Computed values

| compound | symmetry | theory | result |
|---|---|---|---|
| Tb4ZrAl15 | R-3m | r2SCAN | wavelength (dip in reflectance) 610 nm; reflectance (dip in reflectance) 56 % |
| rhombohedral C3H9B3Cl9N3Si3 | #161 | r2SCAN+SOC | valence spin splitting 0.00 meV; conduction spin splitting 0.00 meV |
| trigonal Al1 Au7 Zn2 | #156 | r2SCAN | field gradient Vzz (Al) 1.88 ×10²¹ V/m²; field gradient's asymmetry (Al) 0.00; quadrupole coupling size (Al) 6.66 MHz; highest NQR line (Al) 2.00 MHz |
| monoclinic Br6 Cs5 Na1 | #12 | r2SCAN+rVV10 | mean electron mass 0.40 m_e |